DFT results

| Crystal | Case | Theory | Remark | Bromine binding energy (positive when bound, relative to the free atom) for a charge-conserving reaction at q = 0 [eV] | Binding energy relative to an isolated Br atom with the Fermi level at the Si valence band maximum (positive = bound) [eV] | Energy required to remove Br as a free atom with E_F at the center of the Si bandgap [eV] | E_b vs. free Br atom (E_F = E_C of Si, positive if bound) [eV] |
|---|---|---|---|---|---|---|---|
| Si dangling bond (backed by two O and one Si) with added Br near the interface of SiO2 on Si(110) | d_int = 1.4 Å (in a-SiO₂, from interface #1) | HSE06 hybrid DFT | one site in one model; the site was built around H, so may be tight; a lower structure may be missing; not checked against measurements | 3.15 | 2.53 | 3.09 | 3.15 |